First-principles data

compound & system & theory & remark & result \\
\hline
model 2 of the amorphous SiO$_2$/amorphous InGaZnO$_4$ heterostructure & O vacancy with 2 N in place of 2 O beside it (charge 0; 1.3 Å into the amorphous InGaZnO4 from the interface; nearest its centre are Zn at 0.9 Å, N at 1.5 Å and N at 2.1 Å) in a stack & PBEsol on HSE06 geometries & atoms' shifts narrowly missed their lab check; one small model of the interface; includes a wider rearrangement of the stack; atoms move off their sites & mean initial-state O 1s core-level shift (CLS) in binding energy due to the defect for 2 atoms at 3.2 Å from its centre -0.15 eV; defect-induced O 1s BE shift in the initial-state approximation (one atom, 3.3 Å from the defect center) 0.35 eV; defect-induced Ga 2p BE shift in the initial-state approximation (one atom, 3.3 Å from the defect center) 0.38 eV; defect-induced O 1s BE shift in the initial-state approximation (one atom, 3.5 Å from the defect center) 0.30 eV; defect-induced In 3d BE shift in the initial-state approximation (one atom, 3.7 Å from the defect center) 0.21 eV; defect-induced O 1s BE shift in the initial-state approximation (one atom, 3.7 Å from the defect center) 0.02 eV \\
SiO2 on Si(110) & interstitial H (charge -1; 0.3 Å into the Si from the interface; nearest its centre are H at 0.0 Å, Si at 1.6 Å and O at 2.3 Å) in a stack & PBEsol on HSE06 geometries & atoms' shifts narrowly missed their lab check; one small model of the interface & defect-induced O 1s core-level binding energy shift (initial-state approximation, single atom at 3.8 Å from the defect centre, lower-valued of 2 groups there) -0.35 eV; initial-state O 1s BE shift due to the defect for the atom with the higher of 2 distinct values 3.8 Å from its center -0.24 eV \\
m-HfO$_2$(001)/a-SiO$_2$ heterostructure & Y on Hf's site (charge -1; 0.9 Å into the monoclinic HfO2 from the interface; nearest its centre are Y at 0.0 Å, O at 2.1 Å and O at 2.2 Å) in a stack & PBEsol on HSE06 geometries & atoms' shifts narrowly missed their lab check; one small model of the interface & defect-induced O 1s BE shift in the initial-state approximation (one atom, 3.0 Å from the defect center) -0.47 eV; defect-induced Si 2p BE shift in the initial-state approximation (one atom, 3.1 Å from the defect center) -0.45 eV; defect-induced O 1s BE shift in the initial-state approximation (one atom, 3.2 Å from the defect center) -0.12 eV; defect-induced Hf 4f BE shift in the initial-state approximation (one atom, 3.4 Å from the defect center) -0.41 eV; defect-induced O 1s BE shift in the initial-state approximation (one atom, 3.5 Å from the defect center) -0.17 eV; defect-induced Si 2p BE shift in the initial-state approximation (one atom, 3.5 Å from the defect center) -0.57 eV \\